When ordered Sn0.375Si0.125Ge0.5 (Cm) is calculated with GFN1-xTB (tight binding), the average volume per atom is 26.9 A^3/atom.

When Ru2Pt (Immm) is calculated with HSE06, the average volume per atom is 13.9 A^3/atom.

We ran LDA on SrAu5Zn (I-4m2) and found that its average volume per atom is 18.7 A^3/atom.

We ran r2SCAN+rVV10 on Ge2O3 (R-3) and found that its average volume per atom is 13.2 A^3/atom.

When NbW2RuN4 (P3m1) is calculated with SOGGA, the average volume per atom is 10.1 A^3/atom.

When cadmium tin arsenide (P-4m2) (ε_biax = +1.2% in the (001) plane) is calculated with r2SCAN, the average volume per atom is 28.7 A^3/atom.

When Sr2RhAg (P4/mmm) is calculated with PET-OMAD-S (machine-learned potential), the average volume per atom is 25.0 A^3/atom.

We ran r2SCAN+D3(BJ) on Kr (Pm-3n) (at 3 GPa) and found that its average volume per atom is 34.9 A^3/atom.